| compound | symmetry | system | functional | remark | formation energy E_f [eV] |
|---|---|---|---|---|---|
| beta-WP2 | - | neutral P-site vacancy (V(P)) (4-fold site), 36-atom cell, P-rich | DFT (PBE) | - | 3.12 |
| wolframite InTaO4 | P2/c, monoclinic | neutral In-site vacancy (V(In)), 24-atom cell, from the pure elements | DFT (r2SCAN) | doubtful: it includes the strain energy of another functional's geometry | 10.28 |
| WMo3S4Te4 | P3m1, trigonal | neutral Te-site vacancy (V(Te)) (site 3 of 4), 36-atom cell, from the pure elements | rVV10 | - | 1.53 |
| ZrTiO4 | I-4m2 | neutral Ti-on-Zr antisite, under +1.6% of biaxial strain in the (001) plane, 30-atom cell, from the pure elements | MACE-MPA-0+D3(BJ) (machine-learned potential) | - | 0.94 |
| CdZnIn4O8 | F-43m, cubic | neutral In-site vacancy (V(In)), 28-atom cell, from the pure elements | rSCAN | doubtful: it includes the strain energy of another functional's geometry | 9.14 |
| TiHfCN | R3m, rhombohedral | neutral C-site vacancy (V(C)), 28-atom cell, from the pure elements | DFT (r2SCAN) | - | 1.84 |
| Ti2TaNbRu4 | R-3m, rhombohedral | neutral Ti-on-Nb antisite defect (Ti(Nb)), 32-atom cell, from the pure elements | DFT (PBEsol) | - | -1.27 |
| hP12-WB2 | P63/mmc | neutral W vacancy, 48-atom cell, B-rich | SevenNet-0 (machine-learned potential) | - | 1.14 |
| TaWC | P3m1, trigonal | neutral Ta-site vacancy (V(Ta)), 27-atom cell, from the pure elements | DFT (PBEsol) | - | 4.64 |
| cubic perovskite CsCdF3 | - | neutral interstitial Cu atom (Cu(i)), 40-atom cell, from the pure elements | DFT (PBEsol) | doubtful: it includes the strain energy of another functional's geometry | 4.21 |
| bcc Au | - | neutral interstitial H atom (H(i)), 32-atom cell, from the pure elements | r2SCAN+D4 | doubtful: it includes the strain energy of another functional's geometry | 0.85 |
| ordered WS0.5Se1.5 | P3m1, trigonal | neutral Se-on-W antisite defect (Se(W)) (next to 6 Se), 24-atom cell, from the pure elements | DFT (LDA) | doubtful: it includes the strain energy of another functional's geometry | 4.98 |
| Ta2NbVN4 | Cm | neutral V-on-Ta antisite (site 1 of 2), 24-atom cell, from the pure elements | DFT (r2SCAN) | doubtful: it includes the strain energy of another functional's geometry | 0.31 |
| diamond-cubic Ge | Fd-3m | neutral H interstitial, 54-atom cell, from the pure elements | DFT (PBEsol) | - | 1.27 |
| SnGe | P3m1 | neutral Ge vacancy (site 3 of 4), 32-atom cell, Ge-rich | DFT (LDA) | - | 1.50 |
| ordered Hf0.25Zr0.75O2 | I-42m, tetragonal | neutral Hf-on-Zr antisite defect (Hf(Zr)) (site 2 of 2), 24-atom cell, from the pure elements | MACE-MPA-0 (machine-learned potential) | - | -0.60 |
| YMgBiSb | P4/nmm, tetragonal | neutral Y-site vacancy (V(Y)), 32-atom cell, from the pure elements | DFT (PBE) | - | 1.22 |
| WGeSi | I4mm, tetragonal | neutral Ge-on-W antisite defect (Ge(W)), 27-atom cell, from the pure elements | AM05 | doubtful: it includes the strain energy of another functional's geometry | 3.98 |
| HfTiN2 | P2/m | neutral N vacancy (site 2 of 4), 24-atom cell, from the pure elements | rev-vdW-DF2 | doubtful: it includes the strain energy of another functional's geometry | 3.48 |
| Li2HfF6 | P-31m, trigonal | neutral Hf self-interstitial (Hf(i)), 27-atom cell, from the pure elements | DFT (LDA) | doubtful: it includes the strain energy of another functional's geometry | 4.01 |
| ordered Hf0.5Zr0.5N | P4/mmm, tetragonal | neutral N-site vacancy (V(N)) (next to 4 Hf and 2 Zr), under -0.8% of biaxial strain in the (001) plane, 32-atom cell, from the pure elements | DFT (PBE) | doubtful: it includes the strain energy of another functional's geometry | 3.36 |
| ordered Ga1.5Al0.5O3 | R3, rhombohedral | neutral Al-on-Ga antisite defect (Al(Ga)) (site 3 of 3), 40-atom cell, from the pure elements | DFT (r2SCAN) | doubtful: it includes the strain energy of another functional's geometry | -2.90 |
| LiGe2N3 | Cmc21, orthorhombic | neutral N-site vacancy (V(N)) (3-fold site), 36-atom cell, from the pure elements | SevenNet-l3i5 (machine-learned potential) | - | 2.16 |
| RuNiAl2 | P4/mmm, tetragonal | neutral Al-site vacancy (V(Al)), 32-atom cell, from the pure elements | DFT (PBE) | doubtful: it includes the strain energy of another functional's geometry | 3.42 |
| Hf3Si3N8 | R3, rhombohedral | neutral interstitial H atom (H(i)), 28-atom cell, from the pure elements | MACE-MPA-0 (machine-learned potential) | - | -0.20 |
| HfZrCN | R3m, rhombohedral | neutral Hf self-interstitial (Hf(i)), 28-atom cell, from the pure elements | DFT (PBE) | - | 10.95 |
| zincblende InAs | F-43m, cubic | neutral In self-interstitial (In(i)), 32-atom cell, In-rich | PBE+D3 | doubtful: it includes the strain energy of another functional's geometry | 2.47 |
| hexagonal close-packed Ru | - | neutral monovacancy (V(Ru)), 36-atom cell, from the pure elements | SevenNet-l3i5 (machine-learned potential) | - | 1.61 |
| W2Mo3S3Se7 | Cm, monoclinic | neutral W-site vacancy (V(W)) (next to 3 S and 3 Se), 30-atom cell, from the pure elements | PET-OMat-S+D3(BJ) (machine-learned potential) | - | 5.18 |
| 3C-GaP | - | neutral Ga-on-P antisite defect (Ga(P)), 32-atom cell, P-rich | DFT (PBEsol) | - | 3.49 |
| Mg14AgSb | P-6m2, hexagonal | neutral Mg self-interstitial (Mg(i)), 32-atom cell, from the pure elements | DFT (PBEsol) | - | 1.23 |
| ordered Hf0.5Zr0.5O2 | P21/m, monoclinic | neutral Hf-site vacancy (V(Hf)), 24-atom cell, from the pure elements | DFT (PBEsol) | doubtful | 17.18 |